Dy2O3 (Ia-3), Bi_{Dy}, Wyckoff 8a site, 6-fold coordinated by O, mean neighbour distance 2.28 Å
functional: DFT-HSE06
remark: a further charge may be stable
max. stable charge state q: 2 e
minimum stable charge q_min: -2 e

CuAu-ordered Ga0.5Al0.5As (P-4m2), Fe_{i}, ordered alloy
functional: r2SCAN with HSE06 band edges
remark: a lower state may be missing; a charge may not be stable
max. stable charge state q: 2 e

ordered In0.25Al0.75P (P-43m), K_{In}, ordered alloy
functional: DD-RSH-CAM
remark: a further charge may be stable
max. stable charge state q: 3 e
minimum stable charge q_min: -2 e

ZrO2 (P42/nmc), Al on Zr's site
functional: r2SCAN with HSE06 band edges
remark: this method missed its lab check
max. stable charge state q: 3 e
minimum stable charge q_min: -1 e